Simulation summary

| Formula | System | Theory | Remark | Axial ⁹¹Zr hyperfine coupling b (A∥ = a + 2b) [MHz] |
|---|---|---|---|---|
| baddeleyite (zirconia) | Zn-for-Zr substitution (Zn(Zr)), charge -1, spin 1/2, about C1 symmetry, nucleus: Zr with 7 O at 2.08 to 2.20 Å, 2.08 Å from the atom with the most spin | PBEsol on HSE06 geometries | this charge is never the stable one; the isotropic part lacks core polarization | -0.32 |